Relaxed structures from a DFT study of a Ga vacancy near the interface of SiO2 on the polar faces of GaN

They can include metastable forms and reference structures, such as a clean host or a free molecule. Learned potentials proposed many of the starting structures, and made any amorphous part.

A periodic cell (Ga78H6N75O73Si33, charge +2, net moment 1 μB), relaxed in r2SCAN:
265
Lattice="11.4786 0 0 -0.4415 11.4701 0 0.483 -0.349 25.1699" pbc="T T T"
N 2.346 8.849 0.446
N 8.495 7.175 0.498
N 4.584 11.106 0.597
N 9.416 4.184 0.692
N 3.263 5.75 0.732
N 0.153 6.482 0.703
N 5.431 8.015 0.673
N 1.907 0.471 0.837
N 1.048 3.487 0.844
N 6.264 4.902 0.757
N 10.764 9.55 0.797
N 10.352 1.219 0.888
N 7.218 1.964 0.888
N 7.758 10.345 0.935
N 4.13 2.732 0.966
Ga 10.289 7.724 1.234
Ga 4.105 9.339 1.229
Ga 6.747 0.155 1.267
Ga 3.728 0.897 1.334
Ga 8.042 5.418 1.266
Ga 1.907 7.067 1.262
Ga 7.223 8.483 1.263
Ga 1.08 10.091 1.297
Ga 9.005 2.446 1.422
Ga 2.794 4.017 1.439
Ga 11.152 4.749 1.351
Ga 5.026 6.227 1.398
Ga 9.562 10.911 1.41
Ga 0.604 1.728 1.481
Ga 5.891 3.212 1.528
N 8.081 5.483 3.238
N 10.293 7.779 3.211
N 6.758 0.134 3.323
N 3.697 0.901 3.328
N 11.169 4.728 3.312
N 1.933 7.051 3.252
N 7.24 8.504 3.254
N 4.154 9.307 3.27
N 1.065 10.074 3.271
N 0.61 1.692 3.411
N 8.97 2.432 3.379
N 5.886 3.198 3.448
N 2.801 4.004 3.379
N 5.037 6.312 3.372
Ga 7.682 10.318 3.442
N 9.48 10.855 3.395
Ga 1.929 0.383 3.95
Ga 0.151 6.524 3.901
Ga 2.384 8.81 3.925
Ga 10.789 9.517 3.905
Ga 4.549 11.087 3.941
Ga 10.316 1.191 3.991
Ga 7.212 1.909 3.985
Ga 4.098 2.692 3.999
Ga 1.027 3.494 3.986
Ga 9.397 4.245 3.956
Ga 6.35 5.009 3.984
Ga 3.257 5.797 3.967
Ga 8.572 7.233 3.967
Ga 5.517 8.091 3.993
N 8.617 7.177 5.832
N 1.879 0.376 5.914
N 10.285 1.151 5.947
N 7.18 1.873 5.933
N 1.021 3.477 5.921
N 9.384 4.191 5.902
N 6.321 4.999 5.93
N 3.305 5.807 5.919
N 0.182 6.515 5.872
N 2.388 8.818 5.895
N 10.792 9.528 5.866
N 4.501 11.092 5.915
N 4.079 2.7 5.955
N 5.614 8.167 6.19
Ga 8.937 2.445 6.545
Ga 11.145 4.737 6.514
Ga 8.084 5.533 6.547
Ga 1.929 7.028 6.522
Ga 10.247 7.752 6.499
Ga 3.599 0.928 6.57
Ga 0.623 1.71 6.569
Ga 5.847 3.243 6.563
Ga 2.769 4.029 6.565
Ga 4.082 9.344 6.648
Ga 1.069 10.062 6.585
Ga 9.744 10.87 6.624
Ga 6.521 0.273 6.678
Ga 5.059 6.272 6.654
N 6.701 8.879 6.861
N 6.958 8.596 8.258
N 1.895 7.047 8.445
N 6.692 0.157 8.544
N 3.596 0.906 8.514
N 0.562 1.663 8.516
N 8.879 2.451 8.46
N 5.808 3.223 8.501
N 2.68 4.007 8.502
N 11.107 4.71 8.459
N 7.983 5.493 8.519
N 10.214 7.809 8.459
N 9.377 10.801 8.462
N 4.939 6.248 8.587
N 4.04 9.336 8.589
N 0.963 10.095 8.556
Ga 10.224 1.196 9.03
Ga 0.116 6.516 8.986
Ga 4.011 2.733 9.087
Ga 9.339 4.231 9.119
Ga 8.45 7.271 9.063
Ga 7.597 10.332 9.093
Ga 7.133 1.979 9.164
Ga 0.935 3.462 9.199
Ga 3.156 5.758 9.215
Ga 5.329 8.011 9.232
Ga 2.262 8.788 9.19
Ga 10.71 9.513 9.231
Ga 4.459 11.134 9.195
Ga 1.86 0.4 9.26
Ga 6.232 4.973 9.262
N 0.176 6.528 10.845
N 10.177 1.178 10.888
N 3.942 2.761 10.963
N 7.678 10.348 11.026
N 7.08 1.959 11.088
N 9.307 4.211 11.054
N 3.168 5.765 11.131
N 8.428 7.29 11.054
N 2.314 8.799 11.127
N 4.478 11.154 11.147
N 0.844 3.428 11.214
N 5.428 8.059 11.216
N 10.734 9.488 11.243
N 1.881 0.411 11.293
N 6.168 4.948 11.253
Ga 4.066 9.342 11.538
Ga 11.055 4.854 11.6
Ga 10.274 7.587 11.633
Ga 6.761 0.155 11.685
Ga 0.377 1.568 11.737
Ga 8.877 2.428 11.676
Ga 7.967 5.468 11.737
Ga 9.477 10.904 11.666
Ga 3.699 1.063 11.794
Ga 5.672 3.12 11.76
Ga 2.663 3.994 11.818
Ga 1.827 6.995 11.817
Ga 7.222 8.616 11.856
Ga 4.868 6.258 11.972
Ga 1.039 10.045 11.952
O 10.54 6.099 13.005
O 10.939 0.345 13.161
O 4.841 2.043 13.218
H 2.676 3.902 13.338
H 1.584 6.925 13.319
O 6.669 -0.162 13.421
O 8.905 1.988 13.425
O 8.117 5.38 13.527
O 7.437 8.955 13.632
O 1.442 9.817 13.685
O 4.802 6.402 13.782
Si 9.544 5.618 14.222
Si 9.81 0.944 14.253
Si 7.088 10.357 14.392
O 8.511 11.119 14.736
Si 4.937 2.44 14.83
O 6.033 3.657 14.851
O 10.103 4.261 14.874
O 3.148 8.099 14.857
O 3.558 10.659 14.939
Si 2.383 9.523 14.951
Si 3.926 6.701 15.116
O 2.826 5.504 15.308
O 9.611 6.845 15.268
O 10.579 1.715 15.439
O 3.488 2.924 15.352
O 0.955 3.563 15.631
O 5.441 1.209 15.733
O 6.106 10.239 15.685
Si 10.87 3.255 15.889
Si 2.47 4.051 15.929
O 7.366 5.862 16.016
Si 4.747 11.088 15.968
Si 6.753 4.34 16.146
O 1.563 9.593 16.324
Si 8.512 6.968 16.438
O 4.78 6.836 16.523
O 8.194 8.55 16.648
O 7.873 3.311 16.68
O 10.518 9.885 16.852
O 5.589 4.478 17.269
O 10.323 3.418 17.419
O 2.564 4.14 17.515
Si 0.505 9.604 17.521
Si 9.038 9.67 17.487
O 4.245 10.812 17.477
O 8.125 10.994 17.667
Si 5.252 5.97 17.839
O 9.108 6.497 17.864
Si 8.804 3.236 18.017
O 0.538 8.168 18.291
O 0.912 10.794 18.562
O 6.587 6.456 18.669
O 8.589 1.847 18.794
Si 2.733 4.883 18.922
O 4.038 5.852 18.892
Si 4.894 -0.166 19.008
Si 8.025 0.346 18.971
Si 8.118 5.993 19.05
O 9.395 9.223 19.014
O 6.434 0.295 19.127
O 8.332 4.384 19.069
O 4 1.163 19.279
O 1.448 5.81 19.25
Si 0.992 7.321 19.598
O 2.936 3.67 19.952
O 4.053 10.055 19.993
Si 1.21 -0.124 20.086
O 1.653 1.422 20.292
Si 3.138 2.11 20.282
O 2.264 8.074 20.254
O 8.169 11.127 20.327
O 8.585 6.639 20.45
Si 9.435 10.13 20.365
O 10.72 11.094 20.541
O 11.222 7.193 20.647
Si 2.895 9.399 20.929
O 1.727 10.507 21.082
Si 9.753 7.396 21.275
O 9.423 8.974 21.49
O 3.972 2.2 21.671
O 5.412 0.062 22.298
O 3.295 8.958 22.461
Si 4.865 1.487 22.787
O 9.678 6.768 22.802
O 5.776 8.944 23.377
O 4.953 4.486 23.502
O 11.089 4.59 23.527
O 1.179 7.632 23.5
O 6.07 2.247 23.583
O 9.78 2.229 23.611
O 2.356 5.006 23.592
O 6.987 6.549 23.643
O 1.151 1.177 23.709
O 8.394 4.444 23.655
Ga 5.583 10.673 23.736
O 4.278 6.918 23.799
Si 2.341 8.692 23.759
O 7.769 -0.27 23.942
O 3.745 0.998 23.939
Ga 0.798 5.889 23.904
Si 8.551 7.01 23.924
O 8.331 8.612 23.91
O 1.664 10.178 23.89
O 9.914 10.655 23.877
Si 9.821 3.772 24.036
Ga 6.63 4.017 23.957
Ga 10.884 0.908 24.064
Si 3.804 5.38 24.095
Si 5.75 7.546 24.062
Si 2.343 0.266 24.236
Si 8.46 10.148 24.289
H 11.218 9.305 24.948
H 7.668 1.617 25.031
H 1.552 3.098 24.989
H 4.701 2.413 25.119

A periodic cell (Ga78H6N75O73Si33, charge +4, net moment 1 μB), relaxed in HSE06:
265
Lattice="11.4786 0 0 -0.4415 11.4701 0 0.483 -0.349 25.1699" pbc="T T T"
N 2.337 8.858 0.445
N 8.492 7.174 0.503
N 4.558 11.115 0.583
N 9.413 4.196 0.701
N 3.254 5.763 0.725
N 0.149 6.491 0.701
N 5.419 8.027 0.663
N 1.899 0.483 0.835
N 1.042 3.502 0.841
N 6.254 4.916 0.759
N 10.762 9.555 0.791
N 10.347 1.238 0.885
N 7.211 1.996 0.887
N 4.122 2.743 0.96
N 7.756 10.349 0.993
Ga 6.727 0.184 1.191
Ga 8.031 5.419 1.24
Ga 1.901 7.078 1.239
Ga 10.288 7.732 1.204
Ga 7.212 8.48 1.221
Ga 4.09 9.353 1.199
Ga 3.715 0.911 1.314
Ga 11.149 4.761 1.337
Ga 1.078 10.105 1.275
Ga 9 2.458 1.411
Ga 2.787 4.029 1.42
Ga 5.013 6.236 1.372
Ga 9.584 10.931 1.387
Ga 0.599 1.744 1.463
Ga 5.876 3.23 1.519
N 8.073 5.496 3.244
N 1.921 7.064 3.248
N 10.287 7.791 3.211
N 7.223 8.52 3.247
N 6.741 0.163 3.297
N 3.684 0.917 3.321
N 11.16 4.742 3.313
N 4.134 9.328 3.253
N 1.053 10.086 3.264
Ga 7.67 10.355 3.313
N 0.602 1.706 3.403
N 8.962 2.449 3.38
N 5.874 3.223 3.446
N 2.789 4.016 3.369
N 5.02 6.322 3.361
N 9.478 10.868 3.385
Ga 8.551 7.259 3.845
Ga 1.919 0.397 3.927
Ga 9.394 4.253 3.936
Ga 3.24 5.804 3.943
Ga 0.148 6.532 3.874
Ga 5.482 8.107 3.918
Ga 2.369 8.825 3.899
Ga 10.78 9.539 3.883
Ga 4.546 11.109 3.904
Ga 10.311 1.202 3.965
Ga 7.199 1.925 3.953
Ga 4.086 2.705 3.979
Ga 1.02 3.504 3.969
Ga 6.332 5.026 3.964
N 8.698 7.103 5.789
N 1.865 0.385 5.903
N 10.28 1.178 5.933
N 7.169 1.931 5.914
N 4.07 2.714 5.947
N 1.008 3.491 5.912
N 9.374 4.233 5.904
N 6.305 5.038 5.931
N 3.273 5.808 5.907
N 0.151 6.526 5.871
N 2.37 8.823 5.882
N 10.779 9.541 5.865
N 4.497 11.106 5.898
N 5.59 8.158 6.129
Ga 8.932 2.457 6.529
Ga 11.149 4.739 6.521
Ga 1.919 7.036 6.514
Ga 10.322 7.793 6.538
Ga 3.58 0.944 6.553
Ga 0.62 1.726 6.558
Ga 5.826 3.271 6.551
Ga 2.753 4.028 6.558
Ga 8.047 5.471 6.596
Ga 4.03 9.384 6.63
Ga 1.065 10.081 6.579
Ga 9.77 10.911 6.612
Ga 6.466 0.378 6.659
Ga 5.001 6.257 6.652
N 6.604 8.843 6.788
N 6.76 8.735 8.036
N 8.887 2.438 8.447
N 1.913 7.047 8.44
N 9.404 10.792 8.444
N 6.698 0.167 8.509
N 3.602 0.906 8.497
N 0.571 1.662 8.506
N 5.817 3.233 8.493
N 2.681 4.001 8.497
N 11.113 4.709 8.466
N 7.996 5.493 8.55
N 10.239 7.804 8.481
N 4.941 6.224 8.579
N 4.039 9.339 8.562
N 0.965 10.093 8.552
Ga 10.245 1.193 9.03
Ga 0.173 6.49 9.017
Ga 4.016 2.729 9.084
Ga 9.371 4.174 9.142
Ga 7.633 10.395 9.062
Ga 7.136 1.988 9.163
Ga 0.947 3.448 9.211
Ga 3.157 5.739 9.222
Ga 5.278 7.978 9.216
Ga 2.262 8.792 9.192
Ga 4.462 11.141 9.185
Ga 1.871 0.403 9.263
Ga 6.225 4.963 9.301
Ga 8.72 7.048 9.307
Ga 10.729 9.522 9.269
N 10.19 1.162 10.88
N 0.181 6.518 10.869
N 3.958 2.754 10.955
N 7.692 10.327 10.977
N 7.094 1.952 11.078
N 9.322 4.197 11.063
N 3.181 5.756 11.13
N 2.337 8.797 11.118
N 4.489 11.15 11.124
N 0.85 3.415 11.215
N 8.483 7.251 11.161
N 5.449 8.054 11.172
N 1.899 0.408 11.288
N 6.183 4.939 11.276
N 10.751 9.474 11.266
Ga 4.087 9.344 11.528
Ga 11.071 4.838 11.632
Ga 6.772 0.145 11.665
Ga 0.388 1.553 11.749
Ga 8.892 2.404 11.682
Ga 9.494 10.896 11.68
Ga 3.716 1.062 11.799
Ga 5.679 3.101 11.776
Ga 2.675 3.978 11.819
Ga 7.977 5.412 11.816
Ga 1.855 6.993 11.825
Ga 10.339 7.583 11.761
Ga 7.229 8.616 11.844
Ga 4.872 6.251 11.99
Ga 1.067 10.048 11.969
O 10.564 6.079 13.043
O 10.953 0.349 13.147
O 4.857 2.04 13.212
H 2.691 3.872 13.341
H 1.586 6.939 13.327
O 8.928 1.978 13.421
O 6.238 11.259 13.382
O 8.164 5.308 13.579
O 7.471 8.948 13.601
O 1.468 9.79 13.685
O 4.788 6.465 13.777
Si 9.827 0.936 14.259
Si 9.58 5.585 14.281
Si 7.102 10.339 14.379
O 8.524 11.104 14.696
Si 4.954 2.421 14.841
O 6.047 3.636 14.872
O 10.169 4.24 14.904
O 3.089 8.056 14.923
O 3.579 10.605 14.945
Si 2.377 9.504 14.983
Si 3.913 6.682 15.138
O 3.503 2.89 15.349
O 2.846 5.452 15.266
O 9.617 6.827 15.297
O 10.596 1.69 15.443
O 5.458 1.17 15.703
O 0.987 3.504 15.663
O 6.123 10.217 15.661
Si 10.904 3.216 15.928
Si 2.494 4.02 15.938
O 7.375 5.842 16.03
Si 4.762 11.057 15.97
Si 6.766 4.32 16.174
O 1.533 9.637 16.328
O 4.775 6.791 16.533
Si 8.512 6.947 16.47
O 7.895 3.303 16.7
O 8.193 8.525 16.674
O 10.495 9.871 16.862
O 5.602 4.454 17.29
O 10.34 3.374 17.443
O 2.602 4.157 17.512
Si 0.483 9.614 17.532
Si 9.026 9.651 17.514
O 4.273 10.807 17.481
O 8.102 10.965 17.69
Si 5.259 5.943 17.86
O 9.112 6.469 17.885
Si 8.817 3.211 18.042
O 0.55 8.177 18.295
O 0.868 10.808 18.57
O 6.597 6.427 18.681
O 8.593 1.823 18.808
Si 2.738 4.884 18.93
O 4.053 5.837 18.918
Si 4.893 -0.166 19.015
Si 8.015 0.331 18.992
O 9.403 9.22 19.036
O 8.351 4.359 19.093
Si 8.124 5.964 19.07
O 6.428 0.297 19.153
O 1.452 5.813 19.24
O 3.988 1.155 19.28
Si 0.994 7.319 19.595
O 2.911 3.661 19.948
O 4.043 10.056 19.995
Si 1.19 -0.124 20.097
O 1.648 1.413 20.312
Si 3.127 2.106 20.278
O 2.265 8.059 20.266
O 8.159 11.113 20.347
Si 9.43 10.128 20.384
O 8.587 6.621 20.466
O 11.222 7.194 20.646
O 10.707 11.096 20.576
Si 2.884 9.395 20.918
O 1.708 10.489 21.075
Si 9.755 7.396 21.269
O 9.413 8.967 21.506
O 3.967 2.213 21.666
O 5.432 0.1 22.292
O 3.286 8.978 22.463
Si 4.859 1.511 22.779
O 9.68 6.783 22.809
O 5.784 8.95 23.363
O 4.958 4.527 23.494
O 11.089 4.592 23.543
O 1.171 7.643 23.516
O 9.753 2.245 23.63
O 6.048 2.276 23.596
O 2.354 5.016 23.594
O 6.979 6.558 23.641
O 1.14 1.185 23.723
O 8.396 4.486 23.688
Si 2.331 8.703 23.748
Ga 5.558 10.672 23.708
O 4.263 6.943 23.803
O 3.74 0.999 23.931
Ga 6.625 4.038 23.935
Ga 0.797 5.897 23.881
Si 8.545 6.998 23.916
O 1.653 10.185 23.905
O 9.887 10.668 23.918
O 7.733 -0.28 24.046
Ga 10.871 0.925 24.045
Si 9.817 3.788 24.039
Si 5.742 7.556 24.044
O 8.314 8.607 23.968
Si 3.799 5.401 24.081
Si 2.337 0.275 24.227
Si 8.447 10.143 24.325
H 11.222 9.307 24.943
H 7.665 1.673 25.031
H 1.543 3.113 24.987
H 4.705 2.42 25.114

A periodic cell (Ga78H6N75O73Si33, charge +3), relaxed in HSE06:
265
Lattice="11.4786 0 0 -0.4415 11.4701 0 0.483 -0.349 25.1699" pbc="T T T"
N 8.491 7.184 0.502
N 2.34 8.86 0.451
N 4.569 11.12 0.597
N 9.411 4.201 0.704
N 3.255 5.764 0.734
N 0.147 6.494 0.711
N 5.423 8.028 0.674
N 1.902 0.484 0.841
N 1.041 3.502 0.85
N 6.258 4.918 0.763
N 10.76 9.559 0.801
N 10.346 1.236 0.895
N 7.212 1.989 0.896
N 4.125 2.746 0.968
N 7.754 10.351 0.972
Ga 6.736 0.177 1.235
Ga 10.282 7.734 1.235
Ga 4.095 9.354 1.214
Ga 3.719 0.913 1.328
Ga 8.035 5.432 1.265
Ga 1.899 7.079 1.255
Ga 7.217 8.482 1.253
Ga 1.075 10.104 1.288
Ga 9.001 2.463 1.421
Ga 2.787 4.03 1.433
Ga 11.147 4.764 1.353
Ga 5.017 6.237 1.387
Ga 9.571 10.928 1.404
Ga 0.598 1.743 1.475
Ga 5.881 3.231 1.528
N 8.075 5.503 3.246
N 10.282 7.79 3.218
N 7.228 8.517 3.247
N 6.748 0.156 3.315
N 3.687 0.918 3.329
N 11.161 4.742 3.319
N 1.922 7.063 3.254
N 4.136 9.328 3.26
N 1.054 10.087 3.269
N 0.603 1.705 3.41
N 8.964 2.451 3.384
N 5.876 3.222 3.45
N 2.791 4.017 3.377
N 5.023 6.325 3.368
Ga 7.672 10.337 3.371
N 9.475 10.867 3.395
Ga 1.919 0.395 3.936
Ga 0.14 6.537 3.896
Ga 5.496 8.109 3.937
Ga 2.37 8.823 3.907
Ga 10.779 9.529 3.896
Ga 4.544 11.107 3.916
Ga 10.308 1.203 3.975
Ga 7.204 1.929 3.963
Ga 4.09 2.708 3.989
Ga 1.019 3.506 3.978
Ga 9.389 4.263 3.954
Ga 6.343 5.03 3.975
Ga 3.244 5.807 3.954
Ga 8.559 7.255 3.968
N 8.588 7.22 5.843
N 1.867 0.382 5.909
N 10.278 1.165 5.94
N 7.172 1.923 5.919
N 1.013 3.487 5.918
N 9.376 4.216 5.91
N 6.318 5.036 5.932
N 3.286 5.811 5.913
N 0.168 6.526 5.879
N 2.372 8.823 5.886
N 10.788 9.529 5.867
N 4.492 11.11 5.905
N 4.077 2.716 5.953
N 5.577 8.176 6.14
Ga 8.935 2.462 6.529
Ga 11.142 4.746 6.509
Ga 8.084 5.566 6.543
Ga 1.916 7.033 6.512
Ga 10.234 7.756 6.495
Ga 3.579 0.947 6.554
Ga 0.616 1.722 6.555
Ga 5.841 3.28 6.55
Ga 2.757 4.032 6.555
Ga 5.024 6.264 6.643
Ga 4.028 9.383 6.632
Ga 1.057 10.069 6.575
Ga 9.767 10.889 6.604
Ga 6.471 0.368 6.658
N 6.58 8.885 6.802
N 6.745 8.76 8.047
N 8.886 2.434 8.449
N 1.916 7.046 8.442
N 9.398 10.79 8.441
N 6.693 0.173 8.512
N 3.599 0.908 8.5
N 0.569 1.659 8.506
N 5.816 3.234 8.494
N 2.682 4.001 8.496
N 11.114 4.708 8.463
N 7.997 5.49 8.538
N 10.243 7.8 8.476
N 4.944 6.224 8.575
N 4.032 9.341 8.569
N 0.963 10.094 8.552
Ga 10.241 1.188 9.02
Ga 0.167 6.495 8.998
Ga 7.623 10.387 9.048
Ga 4.018 2.732 9.077
Ga 9.363 4.182 9.12
Ga 7.136 1.989 9.156
Ga 0.944 3.45 9.198
Ga 3.16 5.741 9.213
Ga 5.281 7.977 9.206
Ga 2.257 8.791 9.187
Ga 10.724 9.512 9.248
Ga 4.461 11.142 9.178
Ga 1.867 0.4 9.253
Ga 6.238 4.967 9.281
Ga 8.714 7.051 9.278
N 10.19 1.16 10.874
N 0.184 6.515 10.859
N 3.958 2.753 10.951
N 7.689 10.327 10.972
N 7.094 1.951 11.075
N 9.322 4.195 11.053
N 3.183 5.755 11.126
N 8.481 7.252 11.148
N 2.333 8.795 11.117
N 4.489 11.149 11.123
N 0.851 3.413 11.208
N 5.449 8.052 11.168
N 1.897 0.405 11.285
N 6.184 4.939 11.268
N 10.75 9.473 11.258
Ga 4.085 9.34 11.51
Ga 11.069 4.836 11.611
Ga 6.771 0.144 11.655
Ga 0.387 1.554 11.733
Ga 8.892 2.405 11.67
Ga 10.337 7.581 11.734
Ga 9.492 10.893 11.661
Ga 3.713 1.059 11.785
Ga 5.68 3.103 11.761
Ga 2.673 3.978 11.81
Ga 7.98 5.414 11.798
Ga 1.852 6.989 11.814
Ga 7.23 8.615 11.832
Ga 4.875 6.249 11.977
Ga 1.063 10.044 11.96
O 10.567 6.075 13.033
O 10.95 0.344 13.142
O 4.854 2.043 13.208
H 2.685 3.874 13.332
H 1.591 6.933 13.318
O 8.934 1.984 13.415
O 6.243 11.282 13.381
O 8.163 5.31 13.568
O 7.459 8.956 13.594
O 1.463 9.789 13.683
O 4.788 6.452 13.772
Si 9.828 0.936 14.247
Si 9.58 5.585 14.264
Si 7.099 10.348 14.369
O 8.522 11.109 14.7
Si 4.951 2.42 14.832
O 6.046 3.635 14.87
O 10.163 4.245 14.907
O 3.1 8.059 14.916
O 3.571 10.609 14.948
Si 2.375 9.501 14.974
Si 3.915 6.68 15.128
O 3.502 2.893 15.348
O 2.842 5.456 15.27
O 9.614 6.826 15.286
O 10.596 1.689 15.436
O 5.451 1.174 15.704
O 0.984 3.505 15.661
O 6.12 10.222 15.654
Si 10.9 3.215 15.919
Si 2.491 4.021 15.933
O 7.371 5.84 16.025
Si 4.759 11.059 15.966
Si 6.766 4.318 16.168
O 1.533 9.618 16.324
O 4.775 6.788 16.528
Si 8.511 6.945 16.458
O 7.895 3.302 16.695
O 8.192 8.523 16.666
O 10.496 9.869 16.859
O 5.605 4.451 17.288
O 10.339 3.368 17.439
O 2.601 4.152 17.508
Si 0.484 9.605 17.527
Si 9.024 9.649 17.505
O 4.275 10.802 17.478
O 8.102 10.964 17.683
Si 5.26 5.94 17.854
O 9.111 6.466 17.875
Si 8.817 3.209 18.036
O 0.543 8.172 18.296
O 0.877 10.802 18.56
O 6.598 6.426 18.676
O 8.587 1.821 18.803
Si 2.74 4.878 18.926
O 4.054 5.832 18.912
Si 4.893 -0.173 19.014
Si 8.016 0.326 18.987
O 9.396 9.216 19.027
O 8.352 4.359 19.087
Si 8.126 5.964 19.063
O 6.428 0.288 19.152
O 1.453 5.807 19.234
O 3.992 1.151 19.275
Si 0.993 7.312 19.595
O 2.914 3.655 19.943
O 4.04 10.051 19.994
Si 1.194 -0.131 20.088
O 1.654 1.405 20.304
Si 3.133 2.1 20.277
O 2.267 8.053 20.257
O 8.162 11.109 20.34
Si 9.432 10.122 20.375
O 8.591 6.622 20.456
O 11.223 7.182 20.645
O 10.708 11.095 20.553
Si 2.884 9.386 20.922
O 1.705 10.479 21.067
Si 9.756 7.389 21.273
O 9.426 8.964 21.494
O 3.972 2.206 21.661
O 5.417 0.089 22.31
O 3.282 8.962 22.459
Si 4.858 1.509 22.788
O 9.67 6.78 22.807
O 5.771 8.956 23.382
O 4.957 4.525 23.502
O 11.085 4.603 23.544
O 1.174 7.645 23.521
O 6.05 2.277 23.591
O 9.769 2.25 23.63
O 2.355 5.022 23.6
O 6.981 6.565 23.648
O 1.141 1.182 23.727
O 8.393 4.473 23.677
Ga 5.57 10.682 23.732
O 4.267 6.942 23.812
Si 2.338 8.701 23.76
O 3.736 1.017 23.939
Ga 0.797 5.9 23.904
Si 8.544 7.015 23.925
O 8.319 8.619 23.939
O 1.673 10.19 23.901
O 9.894 10.67 23.911
O 7.749 -0.268 24.01
Si 9.816 3.792 24.046
Ga 6.625 4.039 23.951
Ga 10.872 0.924 24.064
Si 3.801 5.402 24.095
Si 5.744 7.56 24.062
Si 2.34 0.278 24.239
Si 8.45 10.151 24.32
H 7.665 1.653 25.04
H 1.543 3.114 24.997
H 11.215 9.309 24.953
H 4.701 2.422 25.123
